Simulation summary

## gas-phase reaction ScCl₃ + CH₃OH → Sc(CH₃O)Cl₂ + HCl
collision-limit rate theory on PW6B95-D3(BJ)//ωB97X-D3(BJ) results
remark: the same calculation in ωB97M-V missed its lab check on rates; no saddle was found, and the real rate may be far lower; the pair may be trapped as a complex
log10 of an upper bound on the rate constant in cm³ molecule⁻¹ s⁻¹ (100 °C, high-pressure limit): -10.5
log10 of an upper bound on the rate constant in cm³ molecule⁻¹ s⁻¹ (200 °C, high-pressure limit): -10.2
log10 of an upper bound on the rate constant in cm³ molecule⁻¹ s⁻¹ (300 °C, high-pressure limit): -10.0
log10 of an upper bound on the rate constant in cm³ molecule⁻¹ s⁻¹ (400 °C, high-pressure limit): -9.9

## gaseous W(CO)5(PH3), name: pentacarbonyl(phosphine)tungsten
B2GP-PLYP-D3(BJ)//ωB97X-D3(BJ) results
remark: not checked against measurements
vertical ionization energy: 8.08 eV
adiabatic ionization energy: 7.97 eV
vertical electron affinity: 0.21 eV

## gas-phase dissociative ionization e⁻ + Zr(MeCp)Me → Zr(MeCp) + CH3⁺ + 2 e⁻
B2GP-PLYP-D3(BJ)//ωB97X-D3(BJ) results
remark: not checked against measurements; a ground state's spin is unsure; an electronic state is unsure
thermochemical threshold energy at 0 K: 13.08 eV

## CuCl on Cu(111)
rev-vdW-DF2 results
zero-point energy change on adsorption: 0.02 eV
net Bader charge on the adsorbate: -0.26 e
work function change on adsorption (one adsorbate per 0.9 nm²): 0.14 eV
highest harmonic wavenumber of the adsorbate: 274 cm-1

## the gas-phase dissociative electron attachment e⁻ + VI → V + I⁻
PBE0-D3(BJ)//ωB97X-D3(BJ) results
remark: not checked against measurements; a ground state's spin is unsure
thermochemical threshold energy at 0 K: 0.45 eV

## cubic diamond (C), Nb at a substitutional site (NbC), ground-state structure at each charge state q
HSE06 results
relaxation volume (charge -1, Fermi level at the valence band top): 15.3 Å³
relaxation volume (charge -1, Fermi level at the conduction band bottom): 14.5 Å³
slope of the formation energy with tensile biaxial strain in the (001) plane (charge -1, Fermi level at the valence band top): -792 meV/%
slope of the formation energy with tensile strain under uniaxial stress along [110] (charge -1, Fermi level at the valence band top): -392 meV/%

## indium zinc oxide (amorphous, 2 In per 1 Zn), O atom (bonded to 1 In and 2 Zn; 2.81 Å from the defect) at an O vacancy (charge +2; the missing O was bonded to 3 In and 1 Zn; nearest metals Zn at 1.9 Å, In at 2.3 Å, In at 2.6 Å, In at 2.7 Å and In at 3.2 Å)
LAK on r2SCAN geometries results
remark: such values missed their lab check; a learned potential made the glass
quadrupole coupling C_Q of ¹⁷O: 5.60 MHz

## SiF₄ on hydroxylated m-HfO₂ (1̄11) with 2.3 on-top OH, 2.3 bridging OH and 2.3 co-adsorbed H₂O molecules per nm², intact molecule, surface coverage 0.76 nm^-2
r2SCAN+rVV10 results
remark: a bond of the surface opens
deformation energy of the surface: 1.65 eV
deformation energy of the adsorbate: 3.86 eV
interaction energy of the deformed adsorbate and surface: -7.53 eV
nonlocal dispersion term of the adsorption energy: -0.39 eV
zero-point energy change on adsorption: 0.03 eV
highest harmonic wavenumber of the adsorbate: 839 cm-1

## methylated amorphous SiO2 (a model of SiOCH), with 2.8 Si-CH3 and 1.4 OH per nm², reaction [CH2O3S]H* + RuO4 → [CH2O3S]ORuO2(OH)* at a full inhibitor layer of methanesulfonic acid (bound by MeSO3H + OH* → CH3SO3* + H2O; 0.7 per nm²), 1.45 nm² cell, gas at 10 Pa
transition-state theory on rev-vdW-DF2//r2SCAN+rVV10 results
remark: not checked against measurements; an unconfirmed saddle; one patch of a glass that a learned potential made; the slab may have a lower form; with estimated vibrations
log10 of the rate constant of the reaction from the adsorbed state in s⁻¹ (250 °C): -2.2

## Si₂N₂O in non-crystalline form, one He atom, at the migration bottleneck of one glass model, inside a ring with 6 Si, 5 N and 1 O members, centred 1.97 Å from the nearest atom before gas insertion, tightest contact 2.09 Å from guest He to host O
r2SCAN+rVV10 results
remark: not checked against measurements; a learned potential made the glass
barrier to permeation (highest point of the easiest path through the glass, relative to the free gas): 0.73 eV
barrier to diffusion (highest point of the easiest path through the glass, relative to the lowest site): 0.79 eV
zero-point correction to the barrier to permeation: 0.06 eV

## conversion of the ring species cyclo[C(CHCH)CCHCHCHCH]* to cyclo[C(CCH)CCHCHCHCH]* with release of H* onto Ru(101̄5)
RPBE//rev-vdW-DF2 results
activation barrier from the adsorbed reactant: 0.25 eV

## Ru(CH₃CH(CH₂)CH₃)F₄* → Ru(CH₃C(CH₂)CH₃)F₄* + H* on the Al-terminated RuAl(100) surface
harmonic transition-state theory on r2SCAN+rVV10//rev-vdW-DF2 results
remark: the same calculation in rev-vdW-DF2 missed its lab check on barriers
log10 of the forward rate constant in s⁻¹ (200 °C): -8.3
log10 of the forward rate constant in s⁻¹ (300 °C): -4.6
log10 of the forward rate constant in s⁻¹ (400 °C): -2.0
log10 of the backward rate constant in s⁻¹ (300 °C, per site at unit coverages): -7.5